DFT results

According to ωB97M-V//r²SCAN+rVV10, CHF3 on a Si(100)-(2×1) slab whose dimers each hold one NH2 and one H, with all NH2 on the same side of the row (associative (non-dissociative) adsorption at 0.85 nm⁻²) (remark: not checked against measurements) has an adsorption energy (negative if bound) of -0.28 eV.

According to HSE06, one F atom replacing one O atom in amorphous In-Ga-Zn oxide (In:Ga:Zn atomic ratio 1:3:2) (on a threefold O site with Ga (1.82, 1.88 Å) and Zn (1.94 Å) neighbors in the defect-free host, Fermi energy at the conduction band edge, with respect to ½F2 and ½O2) (remark: a learned potential made the glass; not checked against measurements; one site in one model) has a formation energy (charge +1) of -0.30 eV.

At the r2SCAN level, wurtzite AlN with Li on 2.08% of the cation sites and Hf on 4.17% of the cation sites (stress-free, one quasi-random Al45Hf2LiN48 cell) (remark: the same calculation in r2SCAN+rVV10 missed its lab check) shows an optical permittivity perpendicular to c of 4.32 and an optical permittivity along c of 4.54.

At the HSE06 on r²SCAN geometries level, a Zn atom (bonded to 4 O; 3.34 Å from the defect) at an O vacancy holding one H (charge +1; as H on metal; the missing O was bonded to 1 In, 2 Ga and 1 Zn; nearest metals Ga at 2.0 Å, Ga at 2.0 Å, Zn at 2.1 Å, In at 2.4 Å and Zn at 3.7 Å) in low-density amorphous InGaZnO4 (5.24 g/cm³) (remark: such values missed their lab check; a learned potential made the glass; the structure isn't a minimum in HSE06) shows a quadrupole coupling C_Q of ⁶⁷Zn of -24.7 MHz.

At the HSE06-D3(BJ)//r²SCAN+rVV10 level, the ligand transfer O* + NbCl5 → O-NbCl4* + Cl*, which hands Cl to a top Zn atom (originally bonded to 3 O) on bare wurtzite ZnO(10-10) (1.34 nm² cell) (remark: not checked against measurements) shows an adsorption energy before reaction (negative if bound) of -4.13 eV, a reaction energy (from the separated reactants to the product) of -4.35 eV and a reaction energy (from the separated reactants to the product, at the best site found) of -4.36 eV.

At the LAK + Boltzmann transport with a constant mean free path level, orthorhombic MoPRh (Pnma) (crystal structure from r2SCAN, cell edges b, a, c in order of increasing length) (remark: the same calculation in r2SCAN missed its lab check; the mean Hall coefficient's sign depends on the scattering that is assumed; so anisotropic that a polycrystal's value can lie far from the mean) shows an ordinary weak-field Hall coefficient at 295 K (negative if electron-like) (field along a) of 6.65 ×10⁻¹⁰ m³/C, an ordinary weak-field Hall coefficient at 295 K (negative if electron-like) (field along b) of -19.9 ×10⁻¹⁰ m³/C, an ordinary weak-field Hall coefficient at 295 K (negative if electron-like) (field along c) of -5.37 ×10⁻¹⁰ m³/C and an ordinary weak-field Hall coefficient at 295 K (negative if electron-like) (averaged over directions) of -6.20 ×10⁻¹⁰ m³/C.

At the ωB97M-V without VV10//ωB97X-D3(BJ) level, gaseous MoO2Br2 (name: dibromodioxomolybdenum) (remark: not checked against measurements) shows a mean static electronic polarizability of 12.9 Å³.

According to LAK on r²SCAN geometries, a Zn atom (bonded to 4 O; 3.53 Å from the defect) at interstitial H (charge -1; as H on metal; nearest metals In at 1.9 Å, In at 1.9 Å, In at 2.4 Å, Zn at 2.7 Å and In at 3.0 Å) in a-InGaZnO (In:Ga:Zn = 10:1:1) (remark: such values missed their lab check; a learned potential made the glass; usually not the lowest form at this charge; the sign means little, as η is near 1) has a quadrupole coupling C_Q of ⁶⁷Zn of 22.3 MHz.

According to r²SCAN + a Boltzmann size-effect model, beta-BMo (Cmcm) ((101) single crystal, transport along [10-1], fully diffuse surface scattering (p = 0)) (remark: not checked against measurements; its bulk resistivity comes from a calculation that missed its lab check) has a square-wire resistivity at 295 K (5 nm wide) of 27.0 μΩ cm, a square-wire resistivity at 295 K (10 nm wide) of 19.9 μΩ cm and a square-wire resistivity at 295 K (20 nm wide) of 16.4 μΩ cm.

According to transition-state theory on r²SCAN+rVV10, the reaction C2H3O2* + H2 → AcOH + H* at a full inhibitor layer of acetic acid (bound by AcOH + OH* → C2H3O2* + H2O; 0.7 per nm²) on methylated amorphous SiO2 with 2.8 Si-CH3/nm² and 1.4 OH/nm² (model of SiOCH) (1.45 nm² surface unit cell, gas-phase pressure of 10 Pa) (remark: this method missed its lab check on layers' densities and losses; one patch of a glass that a learned potential made; the slab may have a lower form) has a log10 of the rate constant of desorption of the gaseous product in s⁻¹ (250 °C) of 12.7 and a log10 of the reaction probability per collision (250 °C) of -17.4.

According to ωB97X-D3(BJ), gaseous HfF4(OH2) (name: aquatetrafluorohafnium) has a zero-point energy of 0.896 eV, a lowest harmonic wavenumber of 86 cm-1 and a highest harmonic wavenumber of 3918 cm-1.

At the transition-state theory on rev-vdW-DF2//r²SCAN+rVV10 level, HfCl4 adsorbed on a full inhibitor layer of butanethiol (bound by BuSH → C4H9S* + H*; 2.5 per nm²) on bare TiC(100) (1.21 nm² cell, gas at 10 Pa) (remark: not checked against measurements; with estimated vibrations) shows a log10 of the equilibrium fractional coverage by the intact molecule, ignoring reactions (250 °C) of 0.0.

At the one-shot HSE06 on r²SCAN+rVV10 orbitals and geometries level, an isolated slab of 6 cation layers cleaved from bulk α-Ga2O3 (corundum, R-3c) along the (11-20) plane (indexing cell 5.0 Å × 5.0 Å × 13.4 Å, H2O uptake of 2 per 39 Å² per side) (remark: the same calculation in r2SCAN+rVV10 missed its lab check) shows a surface energy (mean of both faces, relative to the crystal and free H2O at 0 K) of 0.3 J/m2 and an energy change from the bare film (per H2O taken up, negative if favorable) of -1.381 eV.

At the ωB97M-V//ωB97X-D3(BJ) level, the gas-phase dissociative electron attachment e⁻ + ScH2(OH) → ScH(OH)⁻ + H (remark: not checked against measurements) shows a thermochemical threshold energy at 0 K of 2.49 eV.

According to transition-state theory on rev-vdW-DF2//r²SCAN+rVV10, the reaction Ru(EtCp)2 → Ru(EtCp)* + EtCp* (Ru(EtCp)2 = bis(ethylcyclopentadienyl)ruthenium) on bare Ru(0001) slab (1.01 nm² surface unit cell, gas-phase pressure of 10 Pa) (remark: this method missed its lab check on sticking probabilities; a higher saddle may lie on the way; a structure isn't fully relaxed; crowded by its periodic images; the adsorbed molecule has a nearly broken bond; with estimated vibrations) has a log10 of the rate constant of the reaction from the adsorbed state in s⁻¹ (250 °C) of -1.1.

According to r²SCAN+rVV10, a shorted thin-film capacitor of wurtzite-structured Al0.67Sc0.33N(0001) with N-terminated TaN(111) as top and bottom electrodes (tFE = 8 cation layers, ordered alloy (minority-cation zigzag chains), B1-TaN strained to match the FE, single domain, abrupt electrode/FE interfaces) (remark: not checked against measurements; the electrode is strained by up to 5.4%; an electrode reconstructed) has an out-of-plane zero-field polarization of the structure in the film's middle (counted from the layered hexagonal structure) of 107.1 μC/cm², an electric displacement field in the film's middle of 106.9 μC/cm² and an out-of-plane strain in the film's middle (relative to the bulk at the same in-plane lattice) of 0.1 %.